Calculations on solute Pd atoms in HfC [Fm-3m, cubic] (Δμ_i ≤ 0 and vacancy E_f ≥ 0 as the only bounds on the rich limits, no limits from other compounds) with PBEsol on r2SCAN geometries (remark: the same calculation in r2SCAN missed its lab check; this route is in doubt) yield an equilibrium activation energy Q for diffusion via Hf vacancies in the Hf-rich limit, measured from its lowest-energy site of 13.16 eV and an equilibrium activation energy Q for diffusion via Hf vacancies in the C-rich limit, measured from its lowest-energy site of 10.13 eV.